When monoclinic NaMo(PO4)F (C2/c) is calculated with DFT (r2SCAN), the total magnetic moment per atom is 0.00 Bohr magnetons per atom.
When orthorhombic CaCuVOF6 (Ima2) is calculated with DFT (r2SCAN), the maximum magnetic moment on an individual atom is 0.71 Bohr magnetons, the net magnetization is 0.00 T, the magnitude of the spin polarisation P at the Fermi energy is 100 % and the energy of the lowest non-ferromagnetic order relative to the ferromagnetic state is -29 meV per magnetic atom.
We ran r2SCAN+rVV10 on In4As2Se3 (P1) and found that its formation energy is -0.53 eV atom⁻¹.
We ran DFT (r2SCAN) on V2Pd5Cu (P4/mmm) and found that its maximum magnetic moment on an individual atom is 2.15 Bohr magnetons, its net magnetization is 0.00 T, its magnitude of the spin polarisation P at the Fermi energy is 0.00 % and its energy of the lowest non-ferromagnetic order relative to the ferromagnetic state is -35 meV per magnetic atom.